According to DFT (PBEsol), cubic AlNaCs2F6 (under biaxial strain of +1% in the (001) plane) has a calculated smallest direct gap of 6.939 eV. According to HSE06 hybrid DFT, CoBr3 [C2/m] (constrained to the RhBr3 lattice) has a calculated smallest direct gap of 2.695 eV. At the HSE06 hybrid DFT level, GaAuS2 [R-3m] shows a calculated smallest direct gap of 2.440 eV. At the HSE06 hybrid DFT level, ZrCu4S4 [I-42m] (under biaxial strain of -1.6% in the (110) plane) shows a calculated smallest direct gap of 2.866 eV.